Calculated properties

- Cu3 N1 (Pm-3m), hole transport: HSE06+SOC highest power factor over relaxation time (300 K) 12 ×10¹⁰ W/(m K² s), highest power factor over relaxation time (600 K) 33 ×10¹⁰ W/(m K² s), highest power factor over relaxation time (900 K) 59 ×10¹⁰ W/(m K² s)
- S3 Sn1 Zr1 (Pnma), hole transport: HSE06+SOC highest power factor over relaxation time (300 K) 5.4 ×10¹⁰ W/(m K² s), highest power factor over relaxation time (600 K) 12 ×10¹⁰ W/(m K² s), highest power factor over relaxation time (900 K) 17 ×10¹⁰ W/(m K² s)